Calculated properties

We ran ωB97X-D3(BJ) on gaseous AlCl3(NMe3) (name: trichloro(trimethylamine)aluminium) and found that its Hirshfeld charge on Al is 0.38 e, its Hirshfeld partial charge on each chlorine atom is -0.24 e and its Hirshfeld charge on the trimethylamine ligand is 0.35 e.